DFT results

| Compound | Symmetry | Functional | B (hydrostatic compression) [GPa] |
|---|---|---|---|
| La2AlRhO6 | P2_1/c, no. 14 | r²SCAN, under hydrostatic pressure | 190 |
| 2H-CuAlO2 | - | r²SCAN+U, under hydrostatic pressure | 179 |
| Cu8HgCd15In7BS32 | P1, no. 1 | r²SCAN, under hydrostatic pressure | 66 |